Simulation summary

PBEsol ΔSCF on r2SCAN geometries predicts that O-site F neighboring O-site N in wurtzite ZnO [P6$_{3}$mc] (charge 0, atom: F with 4 Zn at 2.11 to 2.32 Å, part of the defect) (remark: such values missed their lab check, which had only other elements) has a core-level F 1s binding-energy shift (relative to F on O's site at charge +1) of -0.47 eV.
rev-vdW-DF2//r2SCAN+rVV10 gives the etch reaction MgCl2(s) + HBr(g) → MgClBr(g) + HCl(g) of bulk MgCl2 [R-3m] (remark: only r2SCAN+rVV10 has a lab check's verdict) an overall reaction energy per atom removed of 2.34 eV.
RPBE predicts that a cluster of 4 Ir atoms on TiN(111) where the next N layer is replaced in full by O (lowest form found, unreacted with the surface) (remark: the same calculation in r2SCAN+rVV10 missed its lab check; rests on an intact structure that is metastable against reacting with the surface; a cluster changed between flat and heaped in this method; an idealized termination; the flat form isn't level) has a binding energy per atom against isolated adatoms (positive if bound) of 2.72 eV and an energy to detach one atom as an isolated adatom of 4.28 eV.
rev-vdW-DF2 gives Ru(0001) with adsorbed CH$_{3}$CH$_{2}$CH$_{3}$ (remark: this method missed its lab check) an adsorption energy (negative if bound) of -0.40 eV and a formation energy (against CH4(g) and H2(g)) of 0.93 eV.
r2SCAN+rVV10 predicts that an inhibitor layer of imidazole (bound by imidazole → imidazole*) on amorphous SiO$_{2}$ with 4.1 OH/nm² (1.45 nm² cell) (remark: this method missed its lab check on layers' densities and losses; one patch of a glass that a learned potential made; the slab has a lower form; this layer may not form) has a reaction energy per added molecule (from 4.1 to 4.8 per nm²) of -0.82 eV and a reaction energy per added molecule (from 4.8 to 5.5 per nm²) of 0.05 eV.
HSE06 on r2SCAN+rVV10 geometries gives a slab model of the tetragonal ZrO$_{2}$ (001) surface (P42/nmc, free-standing, 6 cation layers) (indexed on a 3.6 × 3.6 × 5.2 Å cell, with 2 NH3 taken up on each face per 26 Å² cell) (remark: not checked against measurements; it may have no barrier to the lower form; sensitive to the arrangement of H; only metastable; the k-mesh can miss a band edge) an ionisation energy (mean of both faces) of 5.13 eV.
rev-vdW-DF2 predicts that the saddle-point configuration for an inward O hop at the Al-terminated Al$_{3}$Ti(110) surface (the most weakly bound atom of an adsorbed layer of 10.0 O atoms/nm² (7 per cell), with the others left on the surface, between its most stable site up to 2.15 Å deep and that 2.15 to 5 Å deep) (remark: the layer reconstructs the surface, and other reconstructions may be lower) has a height of O above the clean surface's top atoms of -2.59 Å, a distance from O to the nearest Al of 1.88 Å, a distance from O to the nearest Ti of 2.14 Å, a distance from O to the nearest other O of the layer of 2.59 Å and a Bader charge of O of -1.75 e.
r2SCAN predicts that N trapped at a vacancy in Cu [Fm-3m] (N next to 5 Cu) has a Bader charge of N of -1.10 e and a Bader volume of N of 10.0 Å³.
ωB97X-D3(BJ) gives the transition state of the gas-phase oxidative addition PtCl2(CO) + N2H4 → Pt(NH2)2Cl2(CO) (singlet path) (remark: spin-contaminated) a N-N distance (breaking bond) of 2.13 Å, a N-N Mayer bond order (breaking bond) of 0.52, a Pt-N distance (shorter forming bond) of 1.96 Å, a Pt-N Mayer bond order (shorter forming bond) of 0.75, a Pt-N distance (longer forming bond) of 2.19 Å and a Pt-N Mayer bond order (longer forming bond) of 0.52.
r2SCAN predicts that an O atom (bonded to 2 In, 1 Ga and 1 Zn; 2.73 Å from the defect) at an O vacancy holding one H (charge +1; as H on metal; the missing O was bonded to 1 In, 1 Ga and 2 Zn; nearest metals Zn at 1.7 Å, Zn at 1.9 Å, Ga at 2.2 Å, In at 2.5 Å and Zn at 3.1 Å) in amorphous InGaZnO4 of low density (4.75 g/cm³) (remark: such values missed their lab check; a learned potential made the glass) has a quadrupole coupling C_Q of ¹⁷O of -2.99 MHz and a field-gradient asymmetry η of 0.84.
HSE06-D3(BJ)//r2SCAN+rVV10 gives the etch reaction AlF3(s) + HNMe2(g) → AlF2(NMe2)(g) + HF(g) of bulk AlF3 [R-3c] (remark: only r2SCAN+rVV10 has a lab check's verdict) an overall reaction energy per atom removed of 3.97 eV.
HSE06 predicts that YNiB4 [I4/mmm] (r2SCAN structure) has a product ρλ of resistivity and mean free path (constant mean free path, along a) of 22.9 ×10⁻¹⁶ Ω m², a product ρλ of resistivity and mean free path (constant mean free path, along c) of 22.1 ×10⁻¹⁶ Ω m² and a product ρλ of resistivity and mean free path (constant mean free path, from the conductivity's mean over directions) of 22.6 ×10⁻¹⁶ Ω m².
PBEsol gives the Ruddlesden-Popper phase Ba$_{2}$ZrO$_{4}$ ((001) film at 0% biaxial strain, space group P42/ncm) (remark: not checked against measurements; functionals give different space groups) a strain energy relative to the stress-free cell of 0.0 meV per formula unit and a mean in-plane stress (positive if tensile) of 0.0 GPa.
RPBE//rev-vdW-DF2 predicts that the reaction CCHCHCHCHC* → CHCHCHC* + CHC* on Si-terminated Mo3Si(110) has an activation barrier from the adsorbed reactant of 1.18 eV.
a collision-limit estimate on ωB97M-V//PBE0-D3(BJ) predicts that the gas-phase reaction Ag(NEtMe) → Ag + NEtMe (remark: not checked against measurements) has a log10 of an upper bound on the high-pressure rate constant in s⁻¹ (200 °C) of 3.0, a log10 of an upper bound on the high-pressure rate constant in s⁻¹ (300 °C) of 5.3 and a log10 of an upper bound on the high-pressure rate constant in s⁻¹ (400 °C) of 6.9.
PBEsol predicts that Rh_4 cluster on the clean distorted cubic TaN(100) surface (unreacted with the surface) (remark: the same calculation in r2SCAN+rVV10 missed its lab check; a soft, vacancy-free slab, unlike the real crystal) has an energy of the heaped or upright form less the flat-lying form of 0.35 eV.
rev-vdW-DF2 with HSE06 band edges predicts that an interstitial P atom in c-BN (with the pure elements as reservoirs) (remark: a lower state may be missing; the guest may have taken a host atom's site; not checked against measurements) has a formation energy with Fermi level in mid gap of 14.60 eV and a most stable charge with Fermi level in mid gap of 1 e.
harmonic transition-state theory on r2SCAN+rVV10//rev-vdW-DF2 predicts that C4* (star) → CCC* + C* on NiSi$_{2}$(111) (Si-terminated) (star-C4: three bare carbon atoms around a fourth) (remark: the same calculation in rev-vdW-DF2 missed its lab check on barriers; the surface itself rearranges; the barrier may be far too high, as the path may not begin at the reactant's lowest pose) has a log10 of the forward rate constant in s⁻¹ (200 °C) of 7.4, a log10 of the forward rate constant in s⁻¹ (300 °C) of 8.6, a log10 of the forward rate constant in s⁻¹ (400 °C) of 9.4 and a log10 of the backward rate constant in s⁻¹ (300 °C, per site at unit coverages) of 2.7.
PBE0-D3(BJ)//ωB97X-D3(BJ) predicts that the gas-phase ion-pair formation e⁻ + RhCp(SMe2) → Rh(SMe2)⁺ + Cp⁻ + e⁻ (remark: not checked against measurements; a ground state's spin is unsure) has a thermochemical threshold energy at 0 K of 7.54 eV.
r2SCAN-D4//ωB97X-D3(BJ) predicts that gaseous TiCl3(NMe2) (name: trichloro(dimethylamido)titanium) (remark: not checked against measurements) has a vertical ionization energy of 9.06 eV, an adiabatic ionization energy of 8.49 eV, a vertical electron affinity of 1.20 eV, an adiabatic electron affinity of 1.77 eV and an anion vertical detachment energy of 2.07 eV.
ωB97M-V without VV10//ωB97X-D3(BJ) predicts that gaseous VO(OiPr)3 (name: triisopropoxooxovanadium) has a dipole moment of 0.98 D.
HSE06 on r2SCAN geometries predicts that a Ga atom (neighbours O at 1.87, 1.91, 2.01 and 2.17 Å; nearest metal Ga at 2.73 Å; 1.85 Å from the defect) with the most spin in its sphere at an O vacancy holding one H (charge 0; as H on metal; the missing O was bonded to 3 Ga and 1 Zn; nearest metals Ga at 1.6 Å, Ga at 1.9 Å, Ga at 2.3 Å, Zn at 2.7 Å and Ga at 3.4 Å) in amorphous gallium zinc oxide with an atomic Ga:Zn ratio of 5:1 (remark: a learned potential made the glass; this form is never the stable one in HSE06) has a net s spin on the atom (in its PAW sphere) of 0.112 electrons, a net p spin on the atom (in its PAW sphere) of 0.104 electrons and a net d spin on the atom (in its PAW sphere) of 0.010 electrons.
PBEsol + non-self-consistent spin-orbit coupling on rescaled r2SCAN geometries predicts that a free-standing 1.09 nm thick (112) film of TaP [I41md] (10 atomic layers, unlike faces with the top one Ta-terminated) (remark: functionals differ widely on its moments) has a density of states at the Fermi level of 0.494 states/(eV atom).
rev-vdW-DF2//r2SCAN+rVV10 gives the reaction PH3(g) → PH2* + H* (dissociative adsorption) at the two atoms of one dimer (bare Si and bare Si) on otherwise Cl-covered Si(001) with a (2×1) reconstruction (2.36 nm² cell) (remark: r2SCAN+rVV10 missed its lab check on barriers) an activation barrier (from the adsorbed state) of 0.67 eV, a transition-state energy (relative to the separated reactants) of -0.68 eV and a reverse barrier of 1.64 eV.
RPBE on r2SCAN+rVV10 geometries gives one Sn atom on defect-free freestanding single-layer 1T-ZrS$_{2}$ (remark: not checked against measurements; assumes that the spin changes freely) a barrier to pass through the sheet from where it lands of 3.85 eV.
ωB97M-V//ωB97X-D3(BJ) gives the gas-phase dissociative electron attachment e⁻ + Rh(OMe)2 → Rh(OMe)⁻ + OCH3 (remark: not checked against measurements; a ground state's spin is unsure; spin-contaminated) a thermochemical threshold energy at 0 K of 1.95 eV.
r2SCAN+rVV10 predicts that H2 adsorbed on a full inhibitor layer of chlorotrimethylsilane (bound by SiMe3Cl + H* → SiC3H9* + HCl; 2.7 per nm²) on amorphous Al2O3 with 7.2 OH per nm² (1.11 nm² cell) (remark: one patch of a glass that a learned potential made; the slab has a lower form) has a shortest distance from the molecule's H to the surface's Al of 2.80 Å and a net Bader charge of the adsorbed molecule of -0.01 e.
RPBE//rev-vdW-DF2 predicts that CH$_{3}$NH$_{2}$* → CH$_{3}$* + NH$_{2}$* on Ni(111) has an activation barrier from the adsorbed reactant of 2.02 eV and an energy of the transition state relative to the gas-phase reactant of 1.56 eV.
r2SCAN (VASP) predicts that interstitial H at the quadruple Shockley stacking fault (4,4) on (0001) in SiC [P63mc] (4H polytype, Zhdanov numbers counted towards the Si face, charge +1, relative to its lowest site in the bulk on the polar fault's lower-energy side) (remark: not checked against measurements; a relaxation didn't converge; uncertain by about 0.01 eV from the potential step across the fault) has a site energy (5.4 Å from the fault's middle towards the cation face, beside 1 C) of 0.208 eV, a site energy (12.9 Å from the fault's middle towards the cation face, beside 1 C) of 0.252 eV, a site energy (13.0 Å from the fault's middle towards the anion face, beside 1 C) of 0.029 eV, a site energy (14.3 Å from the fault's middle towards the anion face, beside 1 C) of 0.005 eV and a site energy (14.6 Å from the fault's middle towards the anion face, beside 1 C) of 0.027 eV.
r2SCAN+rVV10 predicts that an F atom (in F5Mo; bonded to Mo) of the adsorbed product of the step MoF6 → MoF5* + F* on bare Al(111) (coverage 0.91 per nm²) (remark: the product may have lower forms) has a bond length F-Mo of 1.90 Å and a height above the adsorbate-free surface's top heavy atom of 4.1 Å.
HSE06 predicts that vacant O site near the junction of HfO$_{2}$ with the (001) surface of Si (0.3 Å into the amorphous HfO2 from interface 1, the upper (001) face of Si against HfO2, total charge 0, reaction: among the atoms of the O vacancy + H2, a step that breaks Si-H, Si-H and O-Hf and forms Si-H and Si-H) (remark: one path at one site in one model; not checked against measurements) has an energy of the initial state relative to the neutral site alone and H2 in the gas of 0.23 eV and an energy of the final state relative to the neutral site alone and H2 in the gas of 0.55 eV.
r2SCAN predicts that a recoiling O atom in cubic Mg1 O1 [Fm$\bar{3}$m] (bonded to 6 Mg, 184-atom cell at 0 K, kicked about 3° off [111], 53° from pointing at a bonded neighbour, on a line that passes 0.2 Å from the Mg atom 3.6 Å ahead, one trajectory after a recoil of 67.5 eV) (remark: not checked against measurements) has an energy stored in the relaxed damage of 10.05 eV.